Computed values

Sc3Pd2Au (space group P4/mmm, tetragonal) (on the lattice of Sc3Pd2Ni) was studied in r2SCAN meta-GGA, where its ρλ along the c-axis equals 9.043 10⁻¹⁶ Ω m². Within GGA-PBEsol, ZnLaSn (space group I4/mmm, tetragonal) is found to have a ρλ along the c-axis of 27.75 10⁻¹⁶ Ω m², a ν (Hill average) of 0.274, a polycrystalline P-wave velocity of 3.872 km/s, a transverse sound velocity vt of the polycrystalline aggregate of 2.160 km/s and a Debye temperature ΘD from the average sound velocity of 243.7 K. BaLaPd2P2 (space group P-3m1, trigonal) was studied in r2SCAN meta-GGA, where its ρλ along the c-axis equals 907.0 10⁻¹⁶ Ω m². Within r2SCAN meta-GGA, CaNiZn4 (space group P-6m2) (on the lattice of CaNiCu4) is found to have a ρλ along the c-axis of 8.179 10⁻¹⁶ Ω m². Within r2SCAN meta-GGA, CaLa2SbN (space group P4/mmm, tetragonal) is found to have a ρλ along the c-axis of 14.72 10⁻¹⁶ Ω m². Within GGA-PBEsol, SrZn2AgGa (space group I4mm) (on the lattice of SrZn2InGa) is found to have a ρλ along the c-axis of 14.77 10⁻¹⁶ Ω m². Within r2SCAN meta-GGA, Ru3Ge2 (space group P-3m1, trigonal) is found to have a ρλ along the c-axis of 7.538 10⁻¹⁶ Ω m². Within r2SCAN meta-GGA, YNiSi (space group P4/nmm) is found to have a ρλ along the c-axis of 24.22 10⁻¹⁶ Ω m². NiAgTe (space group P4/nmm, tetragonal) (on the lattice of NiCuTe) was studied in GGA-PBEsol, where its ρλ along the c-axis equals 14.64 10⁻¹⁶ Ω m². Within r2SCAN meta-GGA, MgYAu2Ga2 (space group P-3m1) is found to have a ρλ along the c-axis of 15.06 10⁻¹⁶ Ω m². Within r2SCAN meta-GGA, HfNbO4 (space group I-4m2, tetragonal) (at 4 GPa) is found to have a ρλ along the c-axis of 135.9 10⁻¹⁶ Ω m². Ag2Al3 (space group I4/mmm, tetragonal) was studied in GGA-PBEsol, where its ρλ along the c-axis equals 30.30 10⁻¹⁶ Ω m². Within r2SCAN meta-GGA, RhAu2Zn3 (space group P4/mmm) is found to have a ρλ along the c-axis of 12.45 10⁻¹⁶ Ω m². SrCu3Zn2 (space group P6/mmm, hexagonal) (on the lattice of SrRh3Zn2) was studied in r2SCAN meta-GGA, where its ρλ along the c-axis equals 7.260 10⁻¹⁶ Ω m². Within GGA-PBEsol, MgTi (space group P-6m2, hexagonal) is found to have a ρλ along the c-axis of 182.1 10⁻¹⁶ Ω m². TiNi2Al3 (space group P4/mmm, tetragonal) was studied in GGA-PBEsol, where its ρλ along the c-axis equals 19.05 10⁻¹⁶ Ω m². SrAu5 (space group P6/mmm) (on the lattice of SrPt5) was studied in r2SCAN meta-GGA, where its ρλ along the c-axis equals 8.419 10⁻¹⁶ Ω m². Within GGA-PBEsol, Hf3Zn2Sn (space group P4/mmm, tetragonal) is found to have a ρλ along the c-axis of 33.62 10⁻¹⁶ Ω m². TiVGe (space group P4/nmm, tetragonal) was studied in r2SCAN meta-GGA, where its ρλ along the c-axis equals 20.38 10⁻¹⁶ Ω m². Within r2SCAN meta-GGA, IrAl (space group P3m1, trigonal) is found to have a ρλ along the c-axis of 18.26 10⁻¹⁶ Ω m². Within r2SCAN meta-GGA, TiAlB4 (space group P6/mmm, hexagonal) (1 + 1 superlattice) is found to have a ρλ along the c-axis of 9.430 10⁻¹⁶ Ω m². Within r2SCAN meta-GGA, MgZn5 (space group P-6m2, hexagonal) (on the lattice of MgAl5) is found to have a ρλ along the c-axis of 7.550 10⁻¹⁶ Ω m². Within r2SCAN meta-GGA, CaOs2As2 (space group I4/mmm, tetragonal) is found to have a ρλ along the c-axis of 14.91 10⁻¹⁶ Ω m². Within r2SCAN meta-GGA, Pt2AgZn (space group P4/mmm, tetragonal) is found to have a ρλ along the c-axis of 12.26 10⁻¹⁶ Ω m².